- ZnRh₂La₂ (space group C2/c, #15): r²SCAN reflectance (450 nm) 52 %, reflectance (550 nm) 50 %, reflectance (633 nm) 51 %, reflectance (650 nm) 52 %
- In₂Sc₆ON (space group Fm3̄m, #225): r²SCAN unscreened plasma energy of free electrons 3.05 eV, lowest plasmon 0.67 eV, width of clear window above plasmon 0.00 eV, sunlight absorbed by an opaque piece 52 %, daylight through a 10 nm film 25 %, mean interband ε2 from 800 to 2500 nm 9.5
- C₇H₁₁N₃O₃ (space group P1̄, #2): r²SCAN+rVV10 shifted to the HSE06 gap onset of direct absorption at 1 per μm 3.79 eV, calculated onset above band gap 0.15 eV, onset of direct absorption at 10 per μm 3.92 eV, direct absorption at 589 nm 0.00 per μm, efficiency of an ideal solar cell 0.5 μm thick by direct absorption 0.4 %
- Cs₂AsOF₅ (space group I4mm, #107): r²SCAN gap slope with pressure 2.3 meV/GPa, calculated gap slope with log volume -0.04 eV, calculated least direct gap slope with log volume -0.26 eV, hydrostatic bulk modulus 18.3 GPa
- C₉H₁₄N₂O₂S₂ (space group P1̄, #2): r²SCAN+rVV10 electrons per atom (filled shells, C 2p) 2.6, band centre from the valence band top (filled shells, C 2p) -5.92 eV, electrons per atom (filled shells, H 1s) 0.6, band centre from the valence band top (filled shells, H 1s) -5.74 eV, electrons per atom (filled shells, O 2p) 4.3, band centre from the valence band top (filled shells, O 2p) -4.75 eV
- Ag₃Na₄RbF₁₂ (space group Im3̄, #204): r²SCAN states at the Fermi level 0.76 per eV per atom
- ZnPt₅Te (space group P4/mmm, #123): r²SCAN permittivity at 633 nm (ε1) -17, permittivity at 633 nm (ε2) 34
- δ-molybdenum mononitride (space group P6₃mc, #186): r²SCAN interband ε2 (0.5 eV) 116, interband ε2 (0.75 eV) 65, interband ε2 (1 eV) 51, interband ε2 (1.25 eV) 45, interband ε2 (1.5 eV) 30, interband ε2 (2 eV) 19
- SnSiSe4 (space group P-42c): r²SCAN+rVV10 field gradient Vzz (Sn) 3.75 ×10²¹ V/m², field gradient's asymmetry (Sn) 0.00, field gradient Vzz (Si) 0.72 ×10²¹ V/m², field gradient's asymmetry (Si) 0.55, field gradient Vzz (Se) -37.2 ×10²¹ V/m², field gradient's asymmetry (Se) 0.55
- Al₂Ba₃Sb₄ (space group C2/m, #12), 121Sb Mössbauer spectrum: r²SCAN+rVV10 mean isomer shift against InSb 0.65 mm/s
- RhZr₂Ge (space group Pmc2₁, #26): r²SCAN interband ε2 (0.5 eV) 68, interband ε2 (0.75 eV) 43, interband ε2 (1 eV) 31, interband ε2 (1.25 eV) 37, interband ε2 (1.5 eV) 34, interband ε2 (2 eV) 25
- AlAu₄Ag₂Ba₂ (space group I4/mmm, #139): r²SCAN field gradient Vzz (Al) 0.75 ×10²¹ V/m², field gradient's asymmetry (Al) 0.00, quadrupole coupling size (Al) 2.67 MHz, highest NQR line (Al) 0.800 MHz
- potassium hexahydro-closo-hexaborate (K₂B₆H₆) (space group Fm3̄m, #225): r²SCAN energy above hull 33 meV/atom, cohesive energy 4.13 eV/atom, density 1.46 g/cm³
- Ir₅CrMg₂B₂ (space group P4/mbm, #127): r²SCAN magnetic moment 0.00 μB/atom
- IrNiCr₂ (space group P4/mmm, #123): r²SCAN Neel temperature 1550 K, mean field temperature 2160 K, Curie Weiss temperature -1860 K, magnon bandwidth 572 meV, fastest magnon speed 130 km/s
- Gd5O4(TeO3)2I3 (space group C2/m): HSE calculated least direct gap 3.55 eV, calculated band gap with spin-orbit coupling 3.29 eV